Computed values

[r2SCAN+rVV10] adsorbed Ni monomer on compressively strained Ir(111) (3%, biaxial): d(ad–Ir), shortest, most stable site = 2.43 Å, z_ad − z_top(clean) at the lowest-energy site = 1.93 Å, net atomic charge from Bader analysis at the most stable site = 0.36 e, adatom spin moment magnitude (Hirshfeld) at the preferred adsorption site = 0.92 μB, hcp−fcc hollow-site energy difference = 0.025 eV